DFT results

When Al(CH₃)₃ adsorbed on the W(110) surface is calculated with rev-vdW-DF2 (remark: this method missed its lab check; some starts fell apart, so it may be short-lived), the adsorption energy (negative if bound) is -1.88 eV and the formation energy (against Al(s), CH4(g) and H2(g)) is 0.13 eV.